Simulation summary

r2SCAN+rVV10 predicts that RbK₂UTe₄ (rubidium potassium uranium telluride) (P2/m, #10) has a conduction-band density-of-states effective mass of 7.8 m_e, an effective DOS N_c (T = 300 K) of 5.5e+20 cm⁻³, an energy separation to the next conduction band of the same spin of 0.04 eV, a m_h* of 1.2 m_e, a hole density-of-states effective mass of 1.1 m_e and an effective valence band density of states (300 K) of 2.9e+19 cm⁻³.
r2SCAN+U predicts that NiSnS₂O₈ (C2/m, #12) has a conduction-band density-of-states effective mass of 14 m_e, an effective DOS N_c (T = 300 K) of 1.3e+21 cm⁻³, an energy separation to the next conduction band of the same spin of 0.02 eV, a m_h* of 3.2 m_e, a hole density-of-states effective mass of 5.7 m_e and an effective valence band density of states (300 K) of 3.4e+20 cm⁻³.
r²SCAN predicts that Y₂CuS₄ (yttrium copper sulfide) (P2₁/c, #14) has a conduction-band density-of-states effective mass of 3.3 m_e, an effective DOS N_c (T = 300 K) of 1.5e+20 cm⁻³, an energy distance from the lowest conduction band to the next of 0.00 eV, a m_h* of 2.5 m_e, a hole density-of-states effective mass of 3.8 m_e and an effective valence band density of states (300 K) of 1.9e+20 cm⁻³.
r2SCAN+U predicts that Li₂Mn₅O₁₀ (lithium manganese oxide) (P1̄, #2) has a conduction-band density-of-states effective mass of 5.9 m_e, an effective DOS N_c (T = 300 K) of 3.6e+20 cm⁻³, an energy separation to the next conduction band of the same spin of 0.01 eV, a m_h* of 8.3 m_e, a hole density-of-states effective mass of 10 m_e and an effective valence band density of states (300 K) of 8e+20 cm⁻³.
r2SCAN+rVV10 gives KNa2YCl6 (R3) a conduction-band density-of-states effective mass of 20 m_e, an effective DOS N_c (T = 300 K) of 2.3e+21 cm⁻³, an energy distance from the lowest conduction band to the next of 0.01 eV, a m_h* of 21 m_e, a hole density-of-states effective mass of 24 m_e and an effective valence band density of states (300 K) of 3e+21 cm⁻³.
r2SCAN+rVV10 predicts that CHCl3 (Pnma) has a conduction-band density-of-states effective mass of 2.8 m_e, an effective DOS N_c (T = 300 K) of 1.2e+20 cm⁻³, an energy distance from the lowest conduction band to the next of 0.03 eV, a m_h* of 4.3 m_e, a hole density-of-states effective mass of 7.1 m_e and an effective valence band density of states (300 K) of 4.7e+20 cm⁻³.
r2SCAN+U+rVV10 gives Fe2InI8 (Cm) a conduction-band density-of-states effective mass of 3.5 m_e, an effective DOS N_c (T = 300 K) of 1.6e+20 cm⁻³, an energy separation to the next conduction band of the same spin of 0.07 eV, a m_h* of 1.7 m_e, a hole density-of-states effective mass of 3.2 m_e and an effective valence band density of states (300 K) of 1.4e+20 cm⁻³.
r²SCAN gives Bi₄MgO₉ (bismuth magnesium oxide) (P2/c, #13) a conduction-band density-of-states effective mass of 0.97 m_e, an effective DOS N_c (T = 300 K) of 2.4e+19 cm⁻³, an energy distance from the lowest conduction band to the next of 0.74 eV, a m_h* of 2.7 m_e, a hole density-of-states effective mass of 2.8 m_e and an effective valence band density of states (300 K) of 1.2e+20 cm⁻³.
r2SCAN+rVV10 gives C8H14N4O4 (P-1) a conduction-band density-of-states effective mass of 5.2 m_e, an effective DOS N_c (T = 300 K) of 2.9e+20 cm⁻³, an energy distance from the lowest conduction band to the next of 0.25 eV, a m_h* of 29 m_e, a hole density-of-states effective mass of 15 m_e and an effective valence band density of states (300 K) of 1.4e+21 cm⁻³.
r²SCAN predicts that La₅Ir₂O₁₂ (lanthanum iridium oxide) (C2/m, #12) has a conduction-band density-of-states effective mass of 13 m_e, an effective DOS N_c (T = 300 K) of 1.2e+21 cm⁻³, an energy separation to the next conduction band of the same spin of 0.04 eV, a m_h* of 5.2 m_e, a hole density-of-states effective mass of 7.2 m_e and an effective valence band density of states (300 K) of 4.9e+20 cm⁻³.
r2SCAN+rVV10 predicts that C₁₁H₁₀Br₂O₃ (P2₁, #4) has a conduction-band density-of-states effective mass of 5.0 m_e, an effective DOS N_c (T = 300 K) of 2.8e+20 cm⁻³, an energy distance from the lowest conduction band to the next of 0.43 eV, a m_h* of 3.9 m_e, a hole density-of-states effective mass of 4.2 m_e and an effective valence band density of states (300 K) of 2.2e+20 cm⁻³.
r²SCAN predicts that V₂KRb₂CsO₇ (C2/m, #12) has a conduction-band density-of-states effective mass of 4.3 m_e, an effective DOS N_c (T = 300 K) of 2.3e+20 cm⁻³, an energy distance from the lowest conduction band to the next of 0.00 eV, a m_h* of 8.5 m_e, a hole density-of-states effective mass of 6.1 m_e and an effective valence band density of states (300 K) of 3.8e+20 cm⁻³.
r²SCAN gives W₅Zn₄CuBa₁₀O₃₀ (C2/m, #12) a conduction-band density-of-states effective mass of 6.3 m_e, an effective DOS N_c (T = 300 K) of 4e+20 cm⁻³, an energy separation to the next conduction band of the same spin of 1.66 eV, an energy of the opposite-spin conduction band minimum above the CBM of 1.73 eV, a m_h* of 23 m_e and a hole density-of-states effective mass of 7.4 m_e.
r²SCAN predicts that Na₂RbSbO₄ (I4̄2m, #121) has a conduction-band density-of-states effective mass of 0.47 m_e, an effective DOS N_c (T = 300 K) of 8e+18 cm⁻³, an energy distance from the lowest conduction band to the next of 4.35 eV, a m_h* of 7.4 m_e, a hole density-of-states effective mass of 21 m_e and an effective valence band density of states (300 K) of 2.3e+21 cm⁻³.
r2SCAN+rVV10 gives CsInSnBr₄ (cesium indium tin bromide) (I4mm, #107) a conduction-band density-of-states effective mass of 1.0 m_e, an effective DOS N_c (T = 300 K) of 2.6e+19 cm⁻³, an energy distance from the lowest conduction band to the next of 0.00 eV, a m_h* of 0.17 m_e, a hole density-of-states effective mass of 0.61 m_e and an effective valence band density of states (300 K) of 1.2e+19 cm⁻³.
r²SCAN predicts that Li₃CeNp₂Se₆ (lithium cerium neptunium selenide) (C2/m, #12) has a conduction-band density-of-states effective mass of 0.75 m_e, an effective DOS N_c (T = 300 K) of 1.6e+19 cm⁻³, an energy separation to the next conduction band of the same spin of 0.23 eV, an energy of the opposite-spin conduction band minimum above the CBM of 0.46 eV, a hole density-of-states effective mass of 16 m_e and an effective valence band density of states (300 K) of 1.6e+21 cm⁻³.
r2SCAN+rVV10 predicts that CuZn₂AlTe₄ (copper zinc aluminum telluride) (I4̄2m, #121) has a conduction-band density-of-states effective mass of 0.14 m_e, an effective DOS N_c (T = 300 K) of 1.3e+18 cm⁻³, an energy distance from the lowest conduction band to the next of 0.31 eV, a m_h* of 0.56 m_e, a hole density-of-states effective mass of 0.88 m_e and an effective valence band density of states (300 K) of 2.1e+19 cm⁻³.
r²SCAN gives BiLiSeS (R3m, #160) a conduction-band density-of-states effective mass of 0.40 m_e, an effective DOS N_c (T = 300 K) of 6.3e+18 cm⁻³, an energy distance from the lowest conduction band to the next of 1.00 eV, a m_h* of 0.96 m_e, a hole density-of-states effective mass of 1.8 m_e and an effective valence band density of states (300 K) of 6.1e+19 cm⁻³.
r2SCAN+rVV10 gives AgBeCl4 (I-4) a conduction-band density-of-states effective mass of 5.2 m_e, an effective DOS N_c (T = 300 K) of 3e+20 cm⁻³, an energy separation to the next conduction band of the same spin of 4.27 eV, a m_h* of 7.1 m_e, a hole density-of-states effective mass of 7.4 m_e and an effective valence band density of states (300 K) of 5.1e+20 cm⁻³.
r2SCAN+rVV10 predicts that NpRb₂Cl₄F₂ (C2/m, #12) has a conduction-band density-of-states effective mass of 12 m_e, an effective DOS N_c (T = 300 K) of 1.1e+21 cm⁻³, an energy separation to the next conduction band of the same spin of 0.00 eV, an energy of the opposite-spin conduction band minimum above the CBM of 0.38 eV, a m_h* of 35 m_e and a hole density-of-states effective mass of 16 m_e.
r²SCAN gives LiInAs (P-3m1) a conduction-band density-of-states effective mass of 0.067 m_e, an effective DOS N_c (T = 300 K) of 4.4e+17 cm⁻³, an energy distance from the lowest conduction band to the next of 1.31 eV, a m_h* of 0.15 m_e, a hole density-of-states effective mass of 0.35 m_e and an effective valence band density of states (300 K) of 5.1e+18 cm⁻³.
r²SCAN gives RbBaRhF6 (F-43m) a conduction-band density-of-states effective mass of 4.7 m_e, an effective DOS N_c (T = 300 K) of 2.5e+20 cm⁻³, an energy distance from the lowest conduction band to the next of 0.32 eV, a m_h* of 10 m_e, a hole density-of-states effective mass of 30 m_e and an effective valence band density of states (300 K) of 4.1e+21 cm⁻³.
r²SCAN predicts that InAsO₄ (I4₁/a, #88) has a conduction-band density-of-states effective mass of 0.23 m_e, an effective DOS N_c (T = 300 K) of 2.9e+18 cm⁻³, an energy distance from the lowest conduction band to the next of 3.96 eV, a m_h* of 4.3 m_e, a hole density-of-states effective mass of 15 m_e and an effective valence band density of states (300 K) of 1.4e+21 cm⁻³.
r2SCAN+rVV10 predicts that C₁₀H₁₀N₄O₂ (C2/c, #15) has a conduction-band density-of-states effective mass of 11 m_e, an effective DOS N_c (T = 300 K) of 9.4e+20 cm⁻³, an energy distance from the lowest conduction band to the next of 0.00 eV, a m_h* of 31 m_e, a hole density-of-states effective mass of 21 m_e and an effective valence band density of states (300 K) of 2.4e+21 cm⁻³.